Calculations on ordered NaIn$_{0.5}$Ga$_{0.5}$Se$_2$ (space group No. 82) with hybrid DFT (HSE06) yield a calculated band gap of 2.59 eV.
With HISS+SOC, we obtain for the (110) surface of MgYNiCu (space group F-43m) (11.4 Å film) (remark: doubtful: it includes the strain energy of another functional's geometry) a surface energy of 1.07 J/m2.
Calculations on Ti-site Hf in Ti$_2$WAl (space group No. 225) (1 out of 16) with TM (remark: doubtful: it includes the strain energy of another functional's geometry) yield a substitution energy of 0.36 eV.
Calculations on PdSeS (space group P3m1) with DFT (r2SCAN) yield a density of states within about 0.4 eV of the Fermi level of 0.334 states/eV per atom.
Calculations on a neutral H interstitial in Ba2AlTaO6 (space group Fm-3m) (40-atom cell) with DFT (r2SCAN) yield a calculated widest gap near the Fermi level of 4.019 eV and a calculated gap between filled and empty levels of 0.000 eV.
With hybrid DFT (HSE06), we obtain for SrZn$_2$ (space group No. 194) a density of states within about 0.4 eV of the Fermi level of 0.424 states/eV per atom.
With DFT (LDA), we obtain for Al-site Zn (next to 2 Ag and 10 Al) in AgAl$_7$ (space group No. 225) (1 out of 28) a density of states within about 0.4 eV of the Fermi level of 0.382 states/eV per atom.
Calculations on Ta$_5$Mo$_3$ (space group No. 12) with DFT (r2SCAN) yield an energy of formation of -0.15 eV/atom.
Calculations on neutral C in an interstitial position in Mg$_2$Ir$_5$AlB$_2$ (space group No. 127) (40 atoms per supercell) with DFT-PBEsol yield a density of states within about 0.4 eV of the Fermi level of 0.229 states/eV per atom.
Calculations on Ir-site Sc in B2 IrAl (space group No. 221) (dopant: Sc, 3.12%) with TM yield a density of states within about 0.4 eV of the Fermi level of 0.361 states/eV per atom.
With DFT-PBEsol, we obtain for the (001) face of GdScSb (space group No. 129) (8.2 Å thick) a mean distance to the nearest neighbour of 3.068 Å, a distance between the film's outermost nuclei of 5.438 Å and a shortest distance between two atoms of 3.044 Å.
Calculations on a neutral Pt vacancy (site 2 of 4) in ordered PtSe$_{1.5}$Te$_{0.5}$ (space group No. 156) (36 atoms per supercell) with r²SCAN+D3(BJ) yield a mean outward shift of the defect site's first shell of neighbours of 0.030 Å and a largest shift of a host atom of 0.195 Å.
Calculations on a neutral H interstitial in W3MoS3Te5 (space group P1) (24-atom cell, from the pure elements) with MACE-MPA-0 (machine-learned potential) (remark: doubtful: it includes the strain energy of another functional's geometry) yield a defect formation energy of 0.36 eV.
With DFT (LDA), we obtain for the (110) face of Co$_2$Ni$_3$As$_2$ (space group No. 72) (10.0 Å thick) (remark: doubtful: it includes the strain energy of another functional's geometry) a surface energy of 1.88 J/m2.
Calculations on Pb$_6$Se$_3$STe$_2$ (space group No. 5) with hybrid DFT (HSE06) yield a density of 7.979 g/cm³, a mean distance to the nearest neighbour of 3.050 Å, a lattice constant a of 7.675 Å, a lattice constant b of 13.27 Å, a lattice constant c of 7.678 Å and a β of the conventional cell of 109.9 °.
Calculations on a neutral Cu vacancy (site 3 of 3) in Ti4Cu3Al (space group P4mm) (32-atom cell) with HSE12s yield a density of states within about 0.4 eV of the Fermi level of 0.409 states/eV per atom.
Calculations on the (10$\bar{1}$0) face of kotulskite (PdTe) (space group No. 194) (10.8 Å thick) with DFT (r2SCAN) yield a density of states within about 0.2 eV of the Fermi level of 0.454 states/eV per atom.
Calculations on a neutral Ta vacancy in TaIr$_2$Ga (space group No. 123) (32 atoms per supercell) with DFT-PBEsol yield a density of states within about 0.4 eV of the Fermi level of 0.449 states/eV per atom.
Calculations on ordered ZnTe$_{0.375}$Se$_{0.625}$ (space group No. 8) with PET-MAD-S 1.6+D3(BJ) (machine-learned potential) yield a bulk modulus of 31 GPa.
With DFT-PBEsol, we obtain for a neutral Sn vacancy (site 2 of 2) in ordered Cd$_{1.5}$Zn$_{0.5}$SnO$_4$ (space group No. 6) (28 atoms per supercell) a net spin moment of the cell of 4 μB and a largest spin moment on one atom of 0.577 μB.
With LDA (VWN), we obtain for Co-site Nb in L12 VCo$_3$ (dopant: Nb, 16.7%) a density of states within about 0.4 eV of the Fermi level of 1.028 states/eV per atom.
Calculations on ZrAu2Ga (space group Fm-3m) with hybrid DFT (HSE06) (remark: doubtful: it includes the strain energy of another functional's geometry) yield an energy of formation of -0.48 eV/atom.
With DFT-PBEsol, we obtain for Cu$_5$ZnO$_8$ (space group No. 119) a lattice constant a of 5.826 Å and a lattice constant c of 8.230 Å.
Calculations on LiCrCoIO$_6$ (space group No. 146) with MACE-MPA-0 (machine-learned potential) (remark: doubtful: it relaxed to a cell whose proportions differ from the given one's by over 8%) yield a bulk modulus of 87 GPa.
With rMS-RPBEl, we obtain for neutral antisite Ta on the Nb sublattice (site 1 of 2) in TiTa$_3$Nb$_2$C$_3$ (space group No. 156) (36 atoms per supercell, pure elements as reference) (remark: doubtful: it includes the strain energy of another functional's geometry) a defect formation energy of -0.11 eV.
With hybrid DFT (HSE06), we obtain for the (010) surface of Fe2PtNi4 (space group Cm) (3.9 Å film) (remark: doubtful: it includes the strain energy of another functional's geometry) a surface energy of 1.94 J/m2.
Calculations on the (101) surface of Sr5Mg4Zn (space group P4/mmm) (11.9 Å film) with BEEF-vdW (remark: doubtful: it includes the strain energy of another functional's geometry) yield a surface energy of 0.61 J/m2.
With PET-OMAD-S (machine-learned potential), we obtain for CaHfV$_2$O$_8$ (space group No. 119) a lowest optical phonon at the zone centre (negative if imaginary) of 89.46 cm⁻¹.
With HLE17, we obtain for Ca$_2$MgV$_2$O$_8$ (space group No. 166) (remark: doubtful) a hole mass (harmonic mean over directions) of 2.207 m_e.
Calculations on AsOF (space group No. 4) with rVV10 yield a calculated widest gap near the Fermi level of 3.603 eV and a calculated gap between filled and empty levels of 3.603 eV.
With r²SCAN+rVV10, we obtain for ordered Cr$_2$Mo$_{0.5}$W$_{0.5}$S$_2$Se$_4$ (space group No. 8) a net moment of 0.44 μB/atom.
Calculations on the (10$\bar{1}$0) face of Sc$_3$IrO (space group No. 167) (5.3 Å thick) with DFT (r2SCAN) yield a density of states within about 0.2 eV of the Fermi level of 0.716 states/eV per atom.